r2SCAN meta-GGA gives tetragonal Pt$_{2}$Ag$_{5}$ (space group I4/mmm) a density of 13.31 g/cm³, a mean distance to the nearest neighbour of 2.818 Å, a lattice constant a of 2.830 Å, a lattice constant c of 28.96 Å and a mean distance from the Pt site to its 13 nearest neighbours of 2.913 Å.

GGA-PBEsol gives inverse Heusler CuMn$_{2}$Si (remark: doubtful) a density of 7.355 g/cm³, a mean distance to the nearest neighbour of 2.454 Å, a lattice constant a of 5.667 Å and a mean distance from the Cu site to its 8 nearest neighbours of 2.454 Å.

GGA-PBEsol predicts that monoclinic VNbIn$_{2}$O$_{8}$ (space group P2) has a density of 6.050 g/cm³, a mean distance to the nearest neighbour of 1.893 Å, a lattice constant a of 4.792 Å, a lattice constant b of 5.715 Å, a lattice constant c of 5.028 Å and a β of the conventional cell of 91.59 °.

r2SCAN meta-GGA predicts that orthorhombic CrHfTi (space group Imma) has a density of 9.309 g/cm³, a mean distance to the nearest neighbour of 2.653 Å, a lattice constant a of 4.934 Å, a lattice constant b of 5.638 Å, a lattice constant c of 7.139 Å and a mean distance from the Hf site to its 16 nearest neighbours of 3.091 Å.